{"formula": "cubic trinickel silicide", "sg": "Pm-3m, #221", "case": "vacancy-assisted Cd migration, on Ni's site, paired with a vacancy of Ni", "xc": "optB86b-vdW on r2SCAN geometries", "remark": "the same calculation in r2SCAN missed its lab check; an upper bound", "activation energy for diffusion with a frozen-in vacancy concentration [eV]": 0.72}
{"formula": "rock-salt magnesium monoxide", "case": "B_{Mg}–Na_{Mg}, charge +1, spin 1/2, about C1 symmetry, nucleus: Mg with 6 O at 2.02 to 2.15 Å, 2.02 Å from the atom with the most spin", "xc": "HSE06", "remark": "the isotropic part lacks core polarization", "²⁵Mg HFC principal component Aii (smallest in magnitude) [MHz]": 2.85, "principal value of A(²⁵Mg) with the second-largest magnitude [MHz]": 4.03, "²⁵Mg principal hyperfine coupling constant of largest magnitude [MHz]": 4.10}
{"formula": "F on O's site in amorphous Ga-Zn oxide (Ga:Zn = 1:5)", "case": "mean over sites", "xc": "HISS", "remark": "a learned potential made the glass; not checked against measurements", "Fermi level, counted upwards from the conduction band minimum, at which the ion takes two electrons and parts into a neutral O vacancy and a distant ion (charge +1) [eV]": -0.07}
{"formula": "rutile-structured TiO2 with Ti-site co-substitution of 1 Sc and 1 Sb per 16-f.u. supercell", "case": "lowest arrangement found, stress-free, space group Fmm2, the ideal rutile cell's axes a ≤ b, single domain at 0 K and fixed strain", "xc": "PBEsol", "remark": "the same calculation in r2SCAN+rVV10 missed its lab check; functionals disagree on whether it's polar; the cell is polar, so this may be a frozen ferroelectric's response; undoped rutile TiO2 comes out much too soft", "εr along b between E = −1 and +1 MV/cm": 253, "induced polarisation along the b axis at 1 MV/cm [μC/cm²]": 22.35, "stored energy density U under an electric field of 1 MV/cm along b [J/cm³]": 6.38}